When AgSi$_{2}$P$_{3}$ (space group Cc, monoclinic) is calculated with HSE06 with spin-orbit coupling, the excess of the least direct gap over the band gap by HSE06 with spin-orbit coupling is 0.01 eV and the narrowing of HSE06's band gap by spin-orbit coupling is 0.00 eV.

When Ga$_{3}$InSb$_{4}$ (space group P-43m, cubic) is calculated with HSE06 with spin-orbit coupling, the excess of the least direct gap over the band gap by HSE06 with spin-orbit coupling is 0.00 eV and the narrowing of HSE06's band gap by spin-orbit coupling is 0.25 eV.